First-principles data

Calculations on the reaction MoCl5 → MoCl4* + Cl* at a full inhibitor layer of aniline (bound by aniline → C6H6N* + ½ H2; 3.9 per nm²) on bare (100) face of copper (in-plane cell area 1.01 nm²) with r2SCAN+rVV10 (remark: the inhibitors move aside, over an unknown barrier) yield a Bader atomic charge of the Cu atom taking part in the reaction, at the transition state of 0.18 e, a Bader atomic charge of the Mo atom taking part in the reaction, at the transition state of 1.60 e and a Bader atomic charge of the Cl atom taking part in the reaction, at the transition state of -0.57 e.